DFT results

BaCuGe (space group P-6m2); DFT-r2SCAN; ρλ product along the least favorable axis 91.2 ×10⁻¹⁶ Ω m²
Nb13In3 (space group Amm2); DFT-r2SCAN; ρλ product along the least favorable axis 16.4 ×10⁻¹⁶ Ω m²
Ni6CuAl (space group P4/mmm); DFT-r2SCAN; ρλ product along the least favorable axis 9.35 ×10⁻¹⁶ Ω m²; transport spin polarization 31 %
W2RhPt (space group Cmmm); DFT-r2SCAN; ρλ product along the least favorable axis 11.7 ×10⁻¹⁶ Ω m²